- Nb$_{5}$C$_{2}$ (P$\bar{1}$), $\mathrm{V_{Nb}}^{×}$ (site 2 of 3), 28-site supercell, μ_C at the C-rich limit: PET-OMat-S (machine-learned potential) defect formation energy 2.82 eV
- ZrPS (C2/m), neutral S vacancy, 30-atom cell, from the pure elements: DFT (PBEsol) defect formation energy 2.77 eV
- zinc telluride (ZnTe) (P$\bar{3}$m1), $\mathrm{V_{Te}}^{×}$, 36-site supercell, μ_Zn at the Zn-rich limit: MACE-MPA-0+D3(BJ) (machine-learned potential) defect formation energy 1.71 eV
- Mo$_{3}$Cu$_{4}$Al$_{4}$ (Cm), $\mathrm{V_{Al}}^{×}$ (site 1 of 4), 33-atom supercell, elemental reference states: DFT (r2SCAN) defect formation energy 2.57 eV
- MgNi$_{2}$IrO$_{6}$ (R3), $\mathrm{Ni_{Ir}}^{×}$, 40-atom supercell, elemental reference states: DFT (r2SCAN) (remark: doubtful) defect formation energy 0.20 eV
- La$_{2}$Zn$_{7}$Ga (P$\bar{4}$m2), $\mathrm{V_{Zn}}^{×}$ (site 2 of 5), 30-atom supercell, elemental reference states: DFT (r2SCAN) defect formation energy 1.16 eV
- Bi$_{3}$InSb$_{2}$Te$_{9}$, $\mathrm{V_{Te}}^{×}$ (site 7 of 9) in a sheet, 30-atom supercell, elemental reference states: hybrid DFT (HSE06) defect formation energy 1.42 eV
- Sr$_{4}$Bi$_{2}$O (P2$_{1}$/m), $\mathrm{V_{Sr}}^{×}$ (site 3 of 3), 28-atom supercell, elemental reference states: vdW-DF-C09 (remark: doubtful: it includes the strain energy of another functional's geometry) defect formation energy 3.70 eV
- TaW$_{3}$S$_{3}$Se$_{5}$ (Pm), $\mathrm{V_{W}}^{×}$ (next to 1 S and 5 Se), 24-atom supercell, elemental reference states: r²SCAN-L (remark: doubtful: it includes the strain energy of another functional's geometry) defect formation energy 4.38 eV
- In$_{2}$Ga$_{2}$N$_{3}$As (R3m), $\mathrm{V_{N}}^{×}$ (next to 1 Ga and 3 In), 32-atom supercell, elemental reference states: DFT (PBEsol) defect formation energy 1.75 eV
- In$_{3}$GaAl$_{4}$N$_{8}$ (Pm), $\mathrm{V_{Al}}^{×}$ (site 3 of 4), 32-atom supercell, elemental reference states: PET-OMat-S (machine-learned potential) defect formation energy 8.70 eV
- AuCu$_{4}$In (F$\bar{4}$3m), $\mathrm{V_{Cu}}^{×}$, 24-atom supercell, elemental reference states: WC (remark: doubtful: it includes the strain energy of another functional's geometry) defect formation energy 1.01 eV